Relaxed structures from a DFT study of atomic I adsorbed on Ru(0001) precovered with 2.0 CH2CHCHCH2 per nm²

They can include metastable forms and reference structures, such as a clean host or a free molecule. Learned potentials proposed many of the starting structures, and made any amorphous part.

A slab (C8H12IRu64), relaxed in rev-vdW-DF2 with the first 32 atoms held:
85
Lattice="10.8425 0 0 -5.4212 9.3898 0 0 0 22.5" pbc="T T F"
Ru 0 1.565 6
Ru 2.711 1.565 6
Ru 5.421 1.565 6
Ru 8.132 1.565 6
Ru -1.355 3.912 6
Ru 1.355 3.912 6
Ru 4.066 3.912 6
Ru 6.777 3.912 6
Ru -2.711 6.26 6
Ru 0 6.26 6
Ru 2.711 6.26 6
Ru 5.421 6.26 6
Ru -4.066 8.607 6
Ru -1.355 8.607 6
Ru 1.355 8.607 6
Ru 4.066 8.607 6
Ru 1.355 0.783 8.138
Ru 4.066 0.783 8.138
Ru 6.777 0.783 8.138
Ru 9.487 0.783 8.138
Ru 0 3.13 8.138
Ru 2.711 3.13 8.138
Ru 5.421 3.13 8.138
Ru 8.132 3.13 8.138
Ru -1.355 5.477 8.138
Ru 1.355 5.477 8.138
Ru 4.066 5.477 8.138
Ru 6.777 5.477 8.138
Ru -2.711 7.825 8.138
Ru 0 7.825 8.138
Ru 2.711 7.825 8.138
Ru 5.421 7.825 8.138
Ru 0.007 1.573 10.266
Ru 2.718 1.574 10.269
Ru 5.44 1.567 10.268
Ru 8.132 1.563 10.266
Ru -1.346 3.916 10.262
Ru 1.366 3.91 10.279
Ru 4.079 3.907 10.287
Ru 6.778 3.914 10.267
Ru -2.709 6.266 10.258
Ru 0.013 6.261 10.271
Ru 2.73 6.257 10.264
Ru 5.422 6.258 10.262
Ru -4.062 8.607 10.263
Ru -1.349 8.604 10.264
Ru 1.37 8.599 10.298
Ru 4.069 8.61 10.263
Ru 1.339 0.826 12.326
Ru 4.063 0.776 12.321
Ru 6.789 0.787 12.318
Ru 9.52 0.819 12.338
Ru 2.683 3.146 12.321
Ru 0.036 3.16 12.319
Ru 1.357 5.442 12.311
Ru -1.336 5.469 12.32
Ru 4.05 5.46 12.326
Ru 6.796 5.499 12.329
Ru -2.699 7.831 12.328
Ru -0.007 7.817 12.335
Ru 5.402 3.126 12.408
Ru 8.154 3.148 12.375
Ru 2.693 7.816 12.399
Ru 5.437 7.835 12.365
C 7.988 4.565 14.16
C 5.308 9.307 14.162
H 7.089 5.232 14.346
H 9.825 0.555 14.388
C 6.501 2.532 14.467
C 7.81 3.161 14.49
C 3.887 7.235 14.468
C 5.176 7.891 14.482
H 0.783 0.419 14.579
C 5.248 3.215 14.577
H -1.957 5.052 14.588
C 2.614 7.884 14.567
I -1.392 8.615 14.616
H 6.499 1.451 14.689
H 3.905 6.152 14.683
H 4.397 2.629 14.934
H 1.785 7.27 14.929
H 2.594 8.912 14.943
H 8.612 2.641 15.021
H 5.258 4.244 14.951
H 6.002 7.389 14.995

A slab (C8H12IRu64), relaxed in rev-vdW-DF2 with the first 32 atoms held:
85
Lattice="10.8425 0 0 -5.4212 9.3898 0 0 0 22.5" pbc="T T F"
Ru 0 1.565 6
Ru 2.711 1.565 6
Ru 5.421 1.565 6
Ru 8.132 1.565 6
Ru -1.355 3.912 6
Ru 1.355 3.912 6
Ru 4.066 3.912 6
Ru 6.777 3.912 6
Ru -2.711 6.26 6
Ru 0 6.26 6
Ru 2.711 6.26 6
Ru 5.421 6.26 6
Ru -4.066 8.607 6
Ru -1.355 8.607 6
Ru 1.355 8.607 6
Ru 4.066 8.607 6
Ru 1.355 0.783 8.138
Ru 4.066 0.783 8.138
Ru 6.777 0.783 8.138
Ru 9.487 0.783 8.138
Ru 0 3.13 8.138
Ru 2.711 3.13 8.138
Ru 5.421 3.13 8.138
Ru 8.132 3.13 8.138
Ru -1.355 5.477 8.138
Ru 1.355 5.477 8.138
Ru 4.066 5.477 8.138
Ru 6.777 5.477 8.138
Ru -2.711 7.825 8.138
Ru 0 7.825 8.138
Ru 2.711 7.825 8.138
Ru 5.421 7.825 8.138
Ru -0.002 1.556 10.236
Ru 5.435 6.274 10.226
Ru 2.705 1.572 10.273
Ru 5.425 1.572 10.272
Ru 8.132 1.571 10.271
Ru -1.343 3.921 10.253
Ru 1.356 3.913 10.276
Ru 4.064 3.912 10.268
Ru 6.781 3.913 10.274
Ru 2.71 6.247 10.256
Ru -2.713 6.25 10.275
Ru 0.005 6.258 10.284
Ru -4.063 8.617 10.279
Ru -1.358 8.605 10.257
Ru 1.364 8.608 10.295
Ru 4.057 8.592 10.288
Ru 1.339 0.804 12.312
Ru 4.061 0.816 12.35
Ru 6.776 0.808 12.309
Ru 9.498 0.784 12.314
Ru 2.72 3.13 12.313
Ru 5.392 3.129 12.307
Ru -1.369 5.476 12.314
Ru 1.343 5.476 12.331
Ru 6.75 5.489 12.312
Ru -2.723 7.825 12.336
Ru -0.029 7.829 12.331
Ru 5.429 7.829 12.335
Ru 0.001 3.136 12.414
Ru 8.08 3.155 12.435
Ru 4.067 5.47 12.391
Ru 2.673 7.856 12.432
C -0.229 1.838 14.214
C 5.135 6.325 14.173
H 9.757 1.115 14.337
H 5.288 7.438 14.338
C 2.636 6.685 14.44
C -0.552 3.22 14.505
C -1.936 3.696 14.486
C 3.808 5.814 14.48
C 7.745 2.86 14.576
H 5.99 5.785 14.618
C 2.67 8.109 14.595
I -1.39 8.619 14.602
H 0.682 1.419 14.67
H -2.058 4.757 14.749
H 1.675 6.181 14.652
H 7.863 1.823 14.905
H 6.822 3.322 14.938
H 3.718 4.872 15.031
H 3.592 8.55 14.986
H 1.759 8.592 14.958
H 0.172 3.822 15.064

A slab (C8H12IRu64), relaxed in rev-vdW-DF2 with the first 32 atoms held:
85
Lattice="10.8425 0 0 -5.4212 9.3898 0 0 0 22.5" pbc="T T F"
Ru 0 1.565 6
Ru 2.711 1.565 6
Ru 5.421 1.565 6
Ru 8.132 1.565 6
Ru -1.355 3.912 6
Ru 1.355 3.912 6
Ru 4.066 3.912 6
Ru 6.777 3.912 6
Ru -2.711 6.26 6
Ru 0 6.26 6
Ru 2.711 6.26 6
Ru 5.421 6.26 6
Ru -4.066 8.607 6
Ru -1.355 8.607 6
Ru 1.355 8.607 6
Ru 4.066 8.607 6
Ru 1.355 0.783 8.138
Ru 4.066 0.783 8.138
Ru 6.777 0.783 8.138
Ru 9.487 0.783 8.138
Ru 0 3.13 8.138
Ru 2.711 3.13 8.138
Ru 5.421 3.13 8.138
Ru 8.132 3.13 8.138
Ru -1.355 5.477 8.138
Ru 1.355 5.477 8.138
Ru 4.066 5.477 8.138
Ru 6.777 5.477 8.138
Ru -2.711 7.825 8.138
Ru 0 7.825 8.138
Ru 2.711 7.825 8.138
Ru 5.421 7.825 8.138
Ru 6.79 3.905 10.238
Ru 0.006 1.552 10.276
Ru 2.706 1.57 10.269
Ru 5.42 1.562 10.273
Ru 8.136 1.563 10.286
Ru -1.36 3.908 10.277
Ru 1.372 3.912 10.269
Ru 4.058 3.902 10.271
Ru -2.715 6.262 10.277
Ru 0.005 6.251 10.28
Ru 2.723 6.266 10.272
Ru 5.434 6.253 10.256
Ru -4.06 8.607 10.264
Ru -1.345 8.599 10.255
Ru 1.353 8.605 10.269
Ru 4.081 8.611 10.271
Ru 1.348 0.774 12.339
Ru 9.498 0.794 12.317
Ru 0.002 3.118 12.336
Ru 2.73 3.148 12.316
Ru 5.415 3.141 12.333
Ru 8.13 3.11 12.337
Ru -1.346 5.484 12.322
Ru 1.379 5.493 12.34
Ru 4.034 5.465 12.34
Ru -2.72 7.846 12.325
Ru 0.026 7.811 12.329
Ru 2.713 7.834 12.296
Ru 4.043 0.812 12.385
Ru 6.804 0.77 12.383
Ru 6.789 5.474 12.391
Ru 5.384 7.835 12.406
C 6.644 4.093 14.16
C -2.523 9.339 14.167
C 5.347 6.251 14.309
H -0.047 8.183 14.328
C -0.003 9.316 14.286
H 5.689 3.513 14.354
H 4.393 5.64 14.354
H -2.536 8.221 14.358
C 6.711 0.511 14.547
C 4.162 0.598 14.5
C 6.571 5.51 14.502
H 2 0.413 14.617
H 7.507 3.549 14.593
I -0.019 4.688 14.594
C 5.199 7.659 14.573
H 4.214 7.984 14.921
H 2.067 9.212 14.893
H 4.152 1.525 15.082
H 6.717 1.467 15.082
H 7.385 5.965 15.075
H 6.026 8.151 15.096

A slab (C8H12IRu64), relaxed in rev-vdW-DF2 with the first 32 atoms held:
85
Lattice="10.8425 0 0 -5.4212 9.3898 0 0 0 22.5" pbc="T T F"
Ru 0 1.565 6
Ru 2.711 1.565 6
Ru 5.421 1.565 6
Ru 8.132 1.565 6
Ru -1.355 3.912 6
Ru 1.355 3.912 6
Ru 4.066 3.912 6
Ru 6.777 3.912 6
Ru -2.711 6.26 6
Ru 0 6.26 6
Ru 2.711 6.26 6
Ru 5.421 6.26 6
Ru -4.066 8.607 6
Ru -1.355 8.607 6
Ru 1.355 8.607 6
Ru 4.066 8.607 6
Ru 1.355 0.783 8.138
Ru 4.066 0.783 8.138
Ru 6.777 0.783 8.138
Ru 9.487 0.783 8.138
Ru 0 3.13 8.138
Ru 2.711 3.13 8.138
Ru 5.421 3.13 8.138
Ru 8.132 3.13 8.138
Ru -1.355 5.477 8.138
Ru 1.355 5.477 8.138
Ru 4.066 5.477 8.138
Ru 6.777 5.477 8.138
Ru -2.711 7.825 8.138
Ru 0 7.825 8.138
Ru 2.711 7.825 8.138
Ru 5.421 7.825 8.138
Ru -1.334 3.916 10.224
Ru -0.003 1.573 10.279
Ru 2.719 1.565 10.277
Ru 5.426 1.571 10.281
Ru 8.134 1.558 10.264
Ru 1.355 3.905 10.282
Ru 4.073 3.903 10.274
Ru 6.778 3.897 10.254
Ru -2.715 6.246 10.287
Ru 0.012 6.271 10.271
Ru 2.711 6.259 10.265
Ru 5.435 6.256 10.273
Ru -4.066 8.598 10.268
Ru -1.351 8.607 10.287
Ru 1.34 8.608 10.255
Ru 4.076 8.613 10.272
Ru 1.342 0.786 12.335
Ru 4.072 0.803 12.343
Ru 6.797 0.79 12.338
Ru 9.475 0.784 12.336
Ru -0.012 3.121 12.326
Ru 5.393 3.136 12.338
Ru 2.718 3.156 12.32
Ru -1.347 5.472 12.321
Ru 4.062 5.464 12.299
Ru -2.704 7.821 12.328
Ru -0.019 7.81 12.331
Ru 5.412 7.812 12.31
Ru 8.138 3.133 12.396
Ru 1.372 5.452 12.391
Ru 6.724 5.498 12.431
Ru 2.74 7.829 12.372
C -1.669 4.002 14.171
C 2.608 9.334 14.166
H -1.541 5.122 14.313
C 1.431 7.101 14.331
H 7.055 0.479 14.387
H 0.445 7.639 14.402
C 7.852 3.488 14.48
C 6.673 4.349 14.453
C 2.607 7.91 14.495
I 2.7 0.054 14.596
H 8.871 0.516 14.604
H -0.812 3.47 14.621
C 1.408 5.675 14.56
C 6.685 5.77 14.596
H 5.723 3.826 14.667
H 5.763 6.246 14.944
H 0.504 5.273 15.021
H 2.327 5.25 14.982
H -3.249 6.255 14.96
H 7.769 2.56 15.054
H 3.453 7.493 15.051
